First-principles data

compound & symmetry & case & functional & remark & result \\
\hline
gas-phase fragmentation of precursor ion Co(CO)₂(NO)(NH₃)⁺ to product ion Co(CO)₂(NH₃)⁺ and neutral NO & - & - & ωB97M-V//ωB97X-D3(BJ) & not checked against measurements; spin-contaminated & dissociation energy D_0 0.76 eV \\
gaseous Sn(dmae)2 & - & from the crystal with space group Aea2, 2 formula units per primitive cell & rev-vdW-DF2 & - & dipole moment 0.29 D; lowest ω_harm 41 1/cm; average length of the Sn–O bonds 2.093 Å; average length of the Sn–N bonds 2.528 Å \\
Rh (elemental rhodium) & Fm-3m, no. 225 & V(Rh)–Nb(Rh) complex, in the lowest-energy configuration along its migration path & RPBE & a rival form or path lies close; the same calculation in PBEsol missed its lab check & relaxation volume -1.7 Å³ \\
pseudomorphic Os/TiN(100) with a clean substrate surface & - & - & DFT (PBEsol) & the same calculation in r2SCAN+rVV10 missed its lab check on wetting & formation energy per atom of monolayer 1 relative to the unstrained bulk metal (negative = wetting) 2.42 eV; film growth energy per atom for monolayer 2, referenced to the relaxed bulk metal -0.09 eV; film growth energy per atom for monolayer 3, referenced to the relaxed bulk metal 0.88 eV; γ(1 ML/substrate) − γ(bare substrate), with μ_metal = E_bulk 4.35 J/m^2; energy released per atom on forming the first monolayer from free gas-phase atoms (positive if exothermic) 7.04 eV \\
amorphous oxide with a metal composition of In:Ga:Zn = 1:4:1 & - & O atom (neighbours Ga at 1.81 Å (which has 3 O), Zn at 2.00 Å (5 O), Ga at 2.06 Å (5 O); 3.2 Å from the defect) at an O vacancy holding one H (charge 0; as H on metal; the missing O was bonded to 3 Ga; nearest metals Ga at 1.8 Å, Ga at 2.0 Å, Ga at 2.3 Å, In at 2.9 Å and Zn at 3.1 Å) & LAK on r2SCAN geometries & not checked against measurements; a learned potential made the glass; the structure isn't a minimum in HSE06; this form is never the stable one in HSE06 & one-third of the trace of the ¹⁷O hyperfine tensor -60.5 MHz; smallest-magnitude principal value of the ¹⁷O hyperfine tensor -42.5 MHz; principal ¹⁷O hyperfine coupling constant of intermediate magnitude -42.9 MHz; largest-magnitude principal component of the oxygen-17 hyperfine interaction -96.2 MHz \\
SiH₃SiH₂ on Ni/Si-terminated NiSi(111) with preadsorbed Cp (1.9 nm⁻²) & - & supercell area of 1.54 nm² & RPBE//rev-vdW-DF2 & the same calculation in rev-vdW-DF2 missed its lab check on clean surfaces & formation energy relative to SiH₄(g) and H₂(g) -0.38 eV \\
low-density amorphous structure of InGaZnO₄ at 5.53 grams per cubic centimetre & - & In atom (bonded to 5 O; 3.72 Å from the defect) at interstitial H (charge -1; as H on metal; nearest metals In at 1.9 Å, In at 2.0 Å, In at 3.6 Å, In at 3.7 Å and In at 3.7 Å) & LAK on r2SCAN geometries & such values missed their lab check, which had only other elements; a learned potential made the glass; usually not the lowest form at this charge & indium-115 quadrupolar coupling C_Q -277 MHz \\
free-standing (101) slab of tetragonal (P42/nmc) HfO₂ with 6 cation layers & - & indexed on a 3.6 × 3.6 × 5.2 Å cell, 1×2 cell, bare, doped with 2 Al for Hf and 1 O vacancy per 89 Å² cell, dopants in the outermost cation layer & r2SCAN+rVV10 & not checked against measurements; the k-mesh can miss a band edge & ionisation energy at the face closer to the dopants 7.01 eV; ionization energy (IE) on the side opposite the dopants 7.15 eV; EA (surface nearest the dopants) 2.47 eV; surface electron affinity on the side of the slab furthest from the dopant atoms 2.61 eV; calculated VBM–CBM gap (counting any surface states) 4.5 eV \\
gas-phase reaction Zr(nPr)4 → ZrH(nPr)3 + propene & - & - & ωB97M-V & not checked against measurements; the saddle lies below the separated products & ΔH‡_298K for a single step 87.2 kJ mol⁻¹; Gibbs activation energy of the one-step reaction at 298 K and 1 bar 99 kJ mol⁻¹; Gibbs activation energy of the one-step reaction at 500 K and 1 bar 103 kJ mol⁻¹; Gibbs activation energy of the one-step reaction at 700 K and 1 bar 107 kJ mol⁻¹; activation entropy ΔS‡ at T = 298 K and p = 1 bar for a single step -39 J/(mol K) \\
gas-phase reaction Hf(CH3O)3Cp + HOSiH2OSiH2OH → Hf(OSiH2OSiH2OH)(CH3O)2Cp + CH3OH & - & second reactant: a molecular model of a pair of neighbouring silanols; surface modeled: silica & PBE0-D3(BJ)//ωB97X-D3(BJ) & not checked against measurements; the new group bends back onto the metal, which a surface may not allow & ΔH_rxn at 298 K -41.9 kJ mol⁻¹ \\
lone CO molecule on substrate-free graphene with a C6 ring vacancy whose 6 perimeter carbon sites are occupied by nitrogen & - & - & RPBE-D3(0) on r2SCAN+rVV10 geometries & r2SCAN+rVV10 missed its lab check on the few such cases measured; one such state, which may not be the lowest & energy relative to the free gas (chemisorbed) 0.482 eV \\
reaction Ir(Me-amd)(CO)2* + O* → Ir(Me-amd)(CO)* + CO2* on Ir(111) & - & Me-amd: N,N'-dimethylacetamidinate & RPBE//rev-vdW-DF2 & this method puts whole depositions too far uphill & energy change of the surface reaction, each species adsorbed on its own 0.47 eV \\
beta-Si3N4 & P63/m & Ge on Si's site next to interstitial H, charge 0, spin 1/2, about Cs symmetry, nucleus: Si with 4 N at 1.71 to 1.77 Å, 2.77 Å from the atom with the most spin, mean of 2 alike & DD-PBE0 on HSE06 geometries & this charge is never the stable one; the isotropic part lacks core polarization & isotropic HFCC of ²⁹Si 1.40 MHz; anisotropic HF interaction constant b for ²⁹Si (defined by A∥ = a + 2b) -1.06 MHz \\
reaction NH3* → NH2* + H* on Ru(0001) precovered with 2.0 tmm per nm² & - & 1.02 nm² cell, tmm: trimethylenemethane & r2SCAN+rVV10//rev-vdW-DF2 & not checked against measurements & energy change of the surface reaction, each species adsorbed on its own -0.50 eV \\
CCHCHCCHC on the Si-terminated (021) facet of TiSi₂ in the C49 structure (axis convention a < c < b) & - & - & rev-vdW-DF2 & - & total net Bader charge summed over the adsorbate atoms -3.70 e; work function change upon adsorption at one adsorbate per 1.36 nm² -0.35 eV; highest harmonic vibrational frequency of the adsorbate 3060 1/cm \\
W on Ga's site with added H near the interface of amorphous Al2O3 on amorphous InGaZnO4 & - & 2.4 Å into the amorphous InGaZnO4 from interface 1 & DFT (r2SCAN) & one site in one model; shallow levels aren't counted & stable charge state q for any EF in the a-InGaZnO₄ gap 4 e \\
alpha-Al2O3 & R-3c & Ge on Al's site, charge -2, spin 1/2, about C3 symmetry, nucleus: Al with 6 O at 1.84 to 2.00 Å, 4.52 Å from the atom with the most spin, mean of 3 alike & r2SCAN on HSE06 geometries & this charge is never the stable one & aluminum-27 nuclear quadrupole coupling eQV_zz/h 2.33 MHz; spin-up minus spin-down electron count in the atom's Voronoi cell 0.002 electrons \\
gas-phase dissociative ionization e⁻ + TiCpBr2 → TiBr2⁺ + Cp + 2 e⁻ & - & - & B2GP-PLYP-D3(BJ)//ωB97X-D3(BJ) & not checked against measurements & 0 K thermochemical threshold energy 12.12 eV \\
neutral Br atom interacting with a neutral Pd atom in vacuum & - & lowest electronic state identified & scalar-relativistic r2SCAN & - & HOMO energy at 0.3 Å -3.04 eV; HOMO energy at 0.35 Å -2.18 eV; HOMO energy at 0.4 Å -3.85 eV; HOMO energy at 0.45 Å -2.18 eV; HOMO energy at 0.5 Å -2.25 eV; HOMO energy at 0.6 Å -2.57 eV \\
monoclinic hafnium(IV) oxide & P2₁/c, no. 14 & Cᵢ, net magnetization 0 μB (q = 0), 1 μB (q = -1), metastable geometry for q = -1 & DD-r2SCAN & a lower electronic state was found; one charge is never the lowest (negative U); such values missed their lab check & E_abs for electron photoemission to the conduction band from q = -1 (vertical) 3.76 eV \\
reaction Zn(C2H5)(acac)* → Zn(acac)* + C2H5* on Cu(111) & - & acac: acetylacetonate & harmonic transition-state theory on r2SCAN+rVV10//rev-vdW-DF2 & the same calculation in rev-vdW-DF2 missed its lab check on barriers & log10(kf/s⁻¹) at 200 °C 9.3; log10(kf/s⁻¹) at 300 °C 9.9; log10(kf/s⁻¹) at 400 °C 10.3; log10 of the reverse rate coefficient in s⁻¹ per surface site at 300 °C, for unit coverages of the reacting species 10.0; reactive sticking coefficient at 300 °C (log10) 0.0 \\
(10-10) surface of AlN with one NH₂ group bound to each outermost aluminum atom and one hydrogen atom to each outermost nitrogen atom & - & surface N atom (bonded to Al, and to W of the adsorbate; accepting an H bond from N; level with the adsorbate-free surface's top heavy atom) beside the adsorbed product of the step N-H* + WF6 → N-WF5* + HF, adsorbed at an areal density of 1.08/nm² & r2SCAN on r2SCAN+rVV10 geometries & the product may have lower forms & N Bader charge (ground state) -1.47 e; Bader charge of N with the core hole (hole charge included) -1.21 e \\
Ru(0001) (clean) vs. a-SiO₂ (4.1 OH nm⁻²) & - & initial uptake of tricarbonyl(trimethylenemethane)ruthenium after the inhibitor butanal (100 Pa; a full layer wherever it stays), precursor supplied at 10 Pa & transition-state theory on optB88-vdW//r2SCAN+rVV10 (no better than guessing on published processes) & r2SCAN+rVV10 missed its lab check on sticking probabilities; first steps on ideal surfaces, not a film's selectivity; one patch of a glass that a learned potential made; the limits are for a further step that takes 1 s or no time; the reference surface relaxed to a lower form; the slab has a lower form; this approach missed its lab check on selectivity; uptake on Ru(0001) may be too high & lower limit of log10 of the uptake-rate ratio Ru(0001)/SiO₂ at 250 °C -3.9; lower limit of log10 of the uptake-rate ratio Ru(0001)/SiO₂ at 350 °C -3.2; upper limit of the log10 uptake-rate ratio Ru(0001)/SiO₂ at 250 °C -1.7; upper limit of the log10 uptake-rate ratio Ru(0001)/SiO₂ at 350 °C 0.7 \\
hexagonal molybdenum(IV) telluride & - & In(Mo) & r2SCAN+rVV10 with HSE06 band edges & a charge may not be stable; such peaks were too low in GaN; this method missed its lab check on levels & peak emission energy Eem for electron capture at charge 0 (if radiative) 0.54 eV \\
Si–H bond-breaking reaction of the model silicon cluster SiH(SiH₃)₂-H with HF₂⁻ in water & - & 1 further explicit water, etchant at 1 mol/L, associative path & r2SCAN-D4/SMD//B3LYP-D4 & this method missed its lab check; B3LYP-D4 and ωB97M-V disagree, so the saddle may be misplaced; with so few waters the separated reactants lie too high, so the etchant seems too reactive & maximum Gibbs energy rise from the reactants or any minimum to a later transition state at 25 °C 87.2 kJ mol⁻¹; log10 k (Eyring, per bond, k in s⁻¹, 25 °C, 1 M etchant) -2.5 \\
aqueous conversion of [Ta(C5HF6O2)(OH)4] (distorted octahedral, singlet, ligand bound by 2 carbonyl O) to [Ta(C5HF6O2)(OH)4(H2O)] (octahedral, singlet, ligand bound by 1 carbonyl O) & - & balanced by liquid water; ligand, in any protonation state: hexafluoroacetylacetonate & ωB97M-V/SMD//B3LYP-D4 with no outer waters & not checked against measurements & standard Gibbs energy difference (products − reactants) at 25 °C 24.3 kJ mol⁻¹ \\
the gas-phase dissociation Zn(NEtMe)2⁻ → Zn(NEtMe)⁻ + NEtMe & - & - & ωB97M-V//ωB97X-D3(BJ) & not checked against measurements; the ion is at best metastable & dissociation energy D_0 1.53 eV \\
amorphous In-Ga-Zn oxide (In:Ga:Zn = 4:1:1) & - & O atom (bonded to 2 In and 2 Zn; 2.76 Å from the defect) at interstitial H (charge -1; as a hydroxyl; nearest metals In at 2.5 Å, Zn at 2.6 Å, In at 2.7 Å, In at 2.7 Å and In at 3.0 Å) & HSE06 on r2SCAN geometries & such values missed their lab check; a learned potential made the glass; it may ionize in a larger cell; metals trap two of the electrons, and in HSE06 such forms are almost never as stable as charge +1 & ¹⁷O QCC (C_Q) -1.36 MHz \\
Cl₂ on freestanding 1L-MoS₂ & - & undissociated, 0.72 molecules/nm² & r2SCAN+rVV10 & - & E_def(surface) 0.00 eV; distortion energy of the adsorbate, E_dist,ads 0.02 eV; adsorbate-slab interaction energy, excluding deformation energies -0.28 eV; adsorption energy contribution from nonlocal vdW correlation -0.13 eV; ZPE change on adsorption 0.01 eV; highest harmonic wavenumber of the adsorbate 455 1/cm \\
amorphous ternary oxide containing indium and zinc in a mole ratio of 1 to 1 & - & Zn atom (bonded to 4 O; 2.77 Å from the defect) at an O vacancy holding two H (charge 0; as two H on metals; the missing O was bonded to 3 In and 1 Zn; nearest metals Zn at 1.9 Å, In at 2.1 Å, In at 2.2 Å, In at 2.7 Å and Zn at 3.2 Å) & LAK on r2SCAN geometries & such values missed their lab check; a learned potential made the glass & zinc-67 quadrupolar coupling C_Q -18.2 MHz \\
gas-phase reaction Al(NMe2)(OH)2 → Al(OH)2 + NMe2 & - & - & PBE0-D3(BJ) & - & length of the Al-N bond to the dissociating ligand before dissociation 1.763 Å; Σ(Wiberg-Mayer bond orders) to the leaving ligand 0.84; relaxed bond stiffness (inverse compliance) of the bond being cleaved 402 N/m; Bader charge of the leaving ligand in the reactant -0.80 e; De (frozen fragment geometries) 377 kJ mol⁻¹ \\
(111)-oriented polar orthorhombic Hf₀.₅Zr₀.₅O₂ (space group Pca2_1) between short-circuited (0001)-oriented ruthenium electrodes & - & 6 cation planes thick, ordered alloy, hcp Ru strained to fit the film, abrupt single-domain model, polarization counted from cubic fluorite, polarized from bottom to top, with one O vacancy just under cation plane 2 from the bottom (by its place in the cubic fluorite), on a site that is threefold in the bulk, one per 45 Å², neutral cell & LDA on r2SCAN+rVV10 geometries & not checked against measurements; the defect is spread over several sites & uncorrected vacancy formation energy referenced to O₂ at 0 K 5.22 eV \\